{"formula": "spinel CoCr₂O₄", "sg": "Fd3̄m, No. 227", "case": "-2.4% biaxial strain in the (001) plane", "xc": "MACE-MPA-0 (machine-learned potential)", "E_strain [meV/atom]": 8.917, "average in-plane stress (tensile positive) [GPa]": -5.697}